DFT results

According to DFT (PBEsol), Sc2HfIr2 (P-3m1) has a K0 of 146 GPa.
According to DFT (PBEsol), a neutral Co vacancy (next to 8 Co and 4 Ni) in Co5Ni4 (I4/mmm) (27-atom cell, Co-rich) has a formation enthalpy of 1.9 eV.
At the DFT (PBEsol) level, the neutral carbon vacancy (next to 3 Ti and 3 Zr) in Zr2WTi2C5 (R3m) (40-atom supercell, elemental reference states) shows a formation enthalpy of 1.1 eV.
According to r2SCAN meta-GGA, neutral magnesium on the copper site in Mg3RhCu2 (P-3m1) (simulation box of 36 atoms) has an average DOS within approximately ±0.4 eV of the Fermi level of 0.391 states/eV per atom.
At the optB88-vdW level, vanadium at the molybdenum position in β-MoB2 (site fraction 1/8) (remark: doubtful: it includes the strain energy of another functional's geometry) shows a substitution energy of -0.6 eV.
According to DFT (PBEsol), neutral argon in an interstitial position in Sr2NbO4 (I4/mmm) (35-atom supercell, elemental reference states) has a formation enthalpy of 2.4 eV.
At the DFT (PBEsol) level, ZrFeNi3Pd (R3m) (remark: doubtful: the cell and its end members may not have kept one structure) shows a mixing enthalpy with respect to F-43m ZrFeNi4 and F-43m ZrFePd4 of -2.536 meV atom⁻¹.
At the SevenNet-0 (machine-learned potential) level, BaCaPb (P4/nmm) (remark: doubtful: it relaxed to a cell whose proportions differ from the given one's by over 8%) shows a formation enthalpy of -0.6 eV/atom.
According to r2SCAN meta-GGA, Cd substituting for Ga in In5GaP2As4 (P3m1) (1 in 4) has a length of lattice vector a of 4.226 Å, a unit cell dimension c of 20.78 Å, a mean distance between the dopant and its 4 nearest neighbours of 2.620 Å and a change in cell volume per atom of 0.611 %.
At the HSE06 hybrid DFT level, a (10-11) slab of La2PtAl6Si4 (R-3m) (d_slab = 10.8 Å) shows a work function of 3.6 eV.
According to DFT (PBEsol), a thin (010)-oriented layer of TaWSi (t_film ≈ 9 Å, surface ∥ parent {100}_tet) has a work function of 4.1 eV.
At the r2SCAN meta-GGA level, cadmium at the copper position in Pt2CuAl (P4/mmm) (site fraction 1/8) shows an average DOS within approximately ±0.4 eV of the Fermi level of 0.200 states/eV per atom.
According to r2SCAN meta-GGA, the neutral zirconium vacancy (8-fold site) in Zr5Pb3P (P6_3/mcm) (36-atom supercell, elemental reference states) has a formation enthalpy of 2.0 eV.
According to HSE06 hybrid DFT, Sc2AlNbO7 (Cm) has a calculated smallest valence-to-conduction band gap at the same k-point of 6.040 eV.
According to DFT (PBEsol), gadolinium at the lanthanum position (site 1 of 2) in triclinic La2W2O9 (site fraction 1/4) has a net spin magnetization integrated over the cell of 7 μ_B and a largest single-site spin moment (m_max) of 6.828 μ_B.
According to HSE06 hybrid DFT, a (010) slab of ZrTaC2 (Pmmn) (d_slab = 9.1 Å) has an average DOS within approximately ±0.2 eV of the Fermi level of 0.163 states/eV per atom.